Computed values

bare Ru(0001) surface, band of the wag of H bonded to Ru and Si (mixed with the symmetric Ru-Si stretch of SiH bonded to three Ru; the lower in wavenumber of 2 such; one mode per cell) at the reacting site before the step Cl* + SiH3* → SiH3Cl (earlier: SiH3Cl dissociates at its bond to Cl), 1.0 nm² per periodic cell | r2SCAN+rVV10 | contribution of the assigned motion to the band 59 %
Ga2O3 (amorphous), Ga atom (with a share of the trapped electrons; neighbours O at 1.90, 1.90 and 1.91 Å; nearest metal Ga at 2.41 Å; 1.65 Å from the defect) at an O vacancy holding one H (charge -1; as H on metal; the missing O was bonded to 3 Ga; nearest metals Ga at 1.7 Å, Ga at 1.7 Å, Ga at 2.0 Å, Ga at 3.3 Å and Ga at 3.3 Å) | r²SCAN (remark: not checked against measurements; a learned potential made the glass; metals trap two of the electrons; without the cell's charged background, about 0.2 eV higher per unit of positive charge; with the core hole its sign may differ) | initial-state ΔBE(Ga 1s) vs. the Ga mean in the defect-free film -0.61 eV | defect-induced initial-state shift in the Ga 1s binding energy of the same atom -0.72 eV
Nb_3 cluster on the clean GaN(10-10) surface, lowest-energy structure found, unreacted with the surface | r2SCAN+rVV10 (remark: this method missed its lab check; the intact adatom is only metastable; rests on an intact structure that is metastable against reacting with the surface; the flat form isn't level) | E_detach (one atom to an isolated adatom) 1.03 eV
2H-WSe2 (P63/mmc) with a substitutional Cl_Se density of 5.0×10²⁰ cm⁻³ (1.56% of the Se sublattice), layered crystal in bulk form, neutral dopant superlattice, r2SCAN+rVV10 cell parameters of the undoped host, SOC excluded | LAK on r2SCAN+rVV10 geometries (remark: the same calculation in HSE06 missed its lab check; the mass is rough, as the band is strongly mixed) | optical (conductivity) effective mass of electrons 0.615 mₑ | bare plasma energy 1.06 eV
rutile GeO2 (space group P42/mnm, tetragonal), Ni(Ge) center, charge -2, spin 1, about D2h symmetry, nucleus: O with 2 Ge at 1.81 Å and 1 Ni at 1.99 Å, 1.99 Å from the atom with the most spin, mean of 4 alike | HSE | principal component of A(¹⁷O) with the smallest absolute value -22.5 MHz | principal component of A(¹⁷O) with the second-largest magnitude -22.7 MHz | ¹⁷O HFC principal value Aii (greatest in magnitude) -36.0 MHz | A_iso^core(¹⁷O) 2.49 MHz
bare α-Al2O3(1-102), ordered monolayer of the sulfonic acid C12H26O3S (R-SO3H → RSO3* + H*, R = dodecyl, H* on a surface anion), 4.11 molecules per nm², 1 per cell | rev-vdW-DF2 (remark: this kind of calculation missed its lab check; such changes were mostly too negative) | WF shift vs. uncoated substrate (flat-band vacuum-level step) -1.21 eV
α-SnO (space group P4/nmm), K on Sn's site next to interstitial H, charge 0, C1 but nearly Cs symmetry, local vibrational mode: the 2nd highest of 3, a bend or wag of H across its bond to O | r²SCAN (remark: the structure may be metastable in r2SCAN) | harmonic frequency ω 1030 1/cm | harmonic frequency with the defect's H replaced by D 734 1/cm
In2O3 (amorphous), O atom (bonded to 4 In; 3.29 Å from the defect) at an O vacancy with one H 2.8 Å away (charge -1; as H on metal; the missing O was bonded to 4 In; the metals nearest to the vacant site are In at 1.8 Å, In at 2.1 Å, In at 2.1 Å, In at 2.6 Å and In at 3.7 Å) | r²SCAN (remark: such values missed their lab check; a learned potential made the glass; it may ionize in a larger cell; metals trap two of the electrons, and in HSE06 such forms are almost never as stable as charge +1; the sign means little, as η is near 1) | C_Q (e²qQ/h) of ¹⁷O -2.53 MHz | quadrupolar asymmetry parameter ηQ 0.98
α-cristobalite SiO2(101) with 4.9 single silanols per nm², C atom (in C12H31GaN3; bonded to 2 H, N and C; C-N 1.47 Å, C-C 1.52 Å; one of 4 alike) of reacted Ga(NEt2)3 (turned into C12H31GaN3 (with H from the slab, on O)), coverage 0.61 per nm² | r2SCAN+rVV10 (remark: other products may be lower) | smallest bonded C–H distance 1.09 Å | C-H bond length (max) 1.10 Å | height above the topmost non-hydrogen atom of the adsorbate-free surface 2.8 Å
Pt (space group Fm-3m, cubic), (11 -1 1) surface plane, stepped surface with (100) terraces, unreconstructed | r2SCAN+rVV10 on rescaled PBEsol geometries (remark: not checked against measurements) | E_vac − EF 5.8 eV
BAs (space group F-43m, cubic), [11-2] shear on (111) at fixed hydrostatic p = 4 GPa, other σij relaxed, σ and ε taken with respect to the unsheared state at p | RPBE | shear component of the Cauchy stress at an imposed shear strain of 1.4% 1.59 GPa | shear component of the Cauchy stress at an imposed shear strain of 3.5% 3.85 GPa | shear component of the Cauchy stress at an imposed shear strain of 7% 7.33 GPa | shear component of the Cauchy stress at an imposed shear strain of 10.5% 10.4 GPa | shear component of the Cauchy stress at an imposed shear strain of 14% 12.8 GPa | shear component of the Cauchy stress at an imposed shear strain of 17.5% 14.5 GPa
Nb4N3 (space group I4/mmm, tetragonal), one B atom captured by the N monovacancy, most stable of the nonequivalent N vacancy sites, B neighboring 6 Nb | r²SCAN | partial charge on boron from Bader analysis -1.59 e | QTAIM atomic basin volume of B 10.8 Å3
4H-SiC (space group P63mc), C on Si's site next to Mg on Si's site, on the quasi-cubic site of Si and the quasi-cubic site of Si, net spin 1 μB at charge -1 and 0 μB at charge -2 | r²SCAN (remark: such energies were too low in their lab check) | classical (Franck-Condon) emission energy for radiative electron capture at charge -1 1.01 eV | vertical photoionisation energy for electron release from charge state -2 1.74 eV | vertical transition energy for radiative hole capture, initial charge state -2 0.87 eV | vertical photoionisation energy for hole release from charge state -1 1.60 eV
cubic Sc2O3 (space group Ia-3), Mg on Sc's site, on the 24d site with 6 O neighbours at a mean 2.12 Å | DD-RSH-CAM (remark: a further charge may be stable; this method missed its lab check) | maximum stable charge state 1 e
indiffusion of atomic fluorine at the aluminum/cobalt-terminated CoAl(110) surface, θ_F = 4.4 nm⁻² (3 atoms/cell), least-bound adatom, IS: lowest on-surface minimum, FS: lowest subsurface minimum at depth ≤ 2.15 Å, rest of the adlayer still adsorbed | BEEF-vdW on rescaled rev-vdW-DF2 geometries (remark: not checked against measurements) | overall barrier height excluding zero-point energy 4.52 eV
hydroxylated monoclinic HfO2(-111), with 2.3 terminal OH and 2.3 bridging OH per nm², N atom (in C12H30N4W; bonded to 2 C and W, and to Hf of the surface; N-C 1.47 to 1.48 Å, N-W 2.17 Å, N-surface Hf 2.47 Å) of reacted W(NtBu)2(NMe2)2 (turned into C12H31N4OW (with OH from the slab, on Hf and O)), coverage 0.57 per nm² | PBEsol ΔSCF on r2SCAN+rVV10 geometries (remark: not checked against measurements; other products may be lower) | N 1s core-level shift relative to N bonded to 2 C and W in gas-phase W(NtBu)2(NMe2)2 -0.35 eV
N diffusion along the coincidence-site-lattice interface between Cu(111) and O-terminated α-quartz SiO2(0001), coincidence-site match of 4:1 surface cells, θ = 0°, SiO2 strain 2.8%, 2.8% | r²SCAN (remark: this method missed its lab check; an idealized interface) | energy penalty for substitutional occupancy by N relative to its most stable state there 0.00 eV
polar o-Hf0.5Zr0.5O2 co-doped with cation-site Y (3.12%) and anion-site H (1.56%), zero external stress, one special quasi-random Zr16Hf15YO63H cell, domain-wall-free switching with interchange of the spacer and polar layers | r2SCAN+rVV10 (remark: another path to the same state is lower) | V/N_cation at the transition state 35.96 Å3 | computed Eg (at the transition state) 4.9 eV
amorphous phase of GeS2, one CO2 molecule, most stable site in a single supercell, center 3.4 Å from the nearest unperturbed host atom, shortest guest–host distance d(O–S) = 3.19 Å, static | r2SCAN+rVV10 (remark: a learned potential made the glass) | harmonic vibrational frequency of the guest's 7th highest mode with the glass atoms frozen 50 1/cm | harmonic vibrational frequency of the guest's 8th highest mode with the glass atoms frozen 50 1/cm
the reaction BHCl2* → BCl2* + H* on Rh(100) | rev-vdW-DF2 (remark: the saddle is mainly another motion than the bond's breaking; further bonds break past the saddle) | dTS(B-H), breaking bond 1.43 Å | abs(ν_imag) at the TS, rigid slab 158 1/cm | q_Bader(ads) at the TS -0.24 e | ZPE correction to Ea,fwd -0.02 eV
unpassivated (10-10) face of wurtzite ZnO, ordered monolayer of the phosphonic acid C10H6F17O3P (R-PO(OH)2 → RPO3H* + H*, R = 1H,1H,2H,2H-perfluorodecyl, H* on a surface anion), surface density 2.98 molecules per nm², 1 in each cell | rev-vdW-DF2 (remark: this kind of calculation missed its lab check; such tilts were far too large) | tail-group tilt (from surface normal) 37 deg
model 2 of the amorphous SiO2/amorphous InGaZnO4 heterostructure, In atom (bonded to 5 O at 2.05 to 2.21 Å; 1.8 Å from the defect's centre; 1.4 Å into the amorphous InGaZnO4 from the interface) at a Ga vacancy with added H (charge -2; 1.1 Å into the amorphous InGaZnO4 from the interface) in a stack | HSE06 ΔSCF (remark: atoms' shifts narrowly missed their lab check; one small model of the interface; includes a wider rearrangement of the stack; atoms move off their sites) | In 3d BE shift (reference: mean peak position inside the amorphous InGaZnO4, defect absent) -0.39 eV
β-Si3N4(10-10) (NH2: 4.5 nm⁻², NH: 4.5 nm⁻²), etch step (*N)3Si(NH2) + HF(g) + H2O(g) → (*N)2SiF(NH2) + *NH + H2O(g) (HF breaking the Si-N back bond, with H2O as the proton's relay), A_cell = 1.32 nm² | RPBE//r2SCAN+rVV10 (remark: not checked against measurements) | ΔE (separated reactants → separated products) -0.17 eV | energy of reaction for the most favourable site examined, with reactants and products at infinite separation -0.45 eV
single Sc atom on freestanding h-BN monolayer with a 21.8° tilt grain boundary of pentagon-heptagon (5-7) pairs containing N-N bonds, landing site for approach from below | r2SCAN+rVV10 | Bader partial charge of scandium 0.69 e | μ_Sc (Hirshfeld) 0.98 μ_B | total magnetisation 1 μ_B | closest Sc–N distance 2.34 Å | closest Sc–B distance 2.38 Å